Computed values

Q: What does HSE06 give for Ca2Mg2As2O [I4/mmm]?
A: The net magnetic moment is 0.00 μB per atom.

Q: What does r2SCAN give for rhombohedral Ba₂₄SnNb₁₅O₆₄ [R3m] (remark: the magnetic order is undecided)?
A: The net magnetic moment is 0.01 μB per atom.